Calculated properties

When the band of the bend of GeH bonded to Ge and two Si (2 modes per cell) at the reacting site after the step SbH3(g) → SbH2* + H* (at the two atoms of one dimer (bare Ge and bare Ge)) on otherwise H-covered Si(001)-2×1 (2.4 nm² cell) is calculated with rev-vdW-DF2 (remark: the product may have lower forms), the harmonic band position averaged over modes with intensities as weights is 539 cm^-1.